monoclinic ordered Mo0.5W0.5Te2 (C2/m), under uniaxial strain of +1.2% in the [010] direction | rev-vdW-DF2 | energy relative to the unstrained cell 1.276 meV/atom | uniaxial stress, positive in tension 1.376 GPa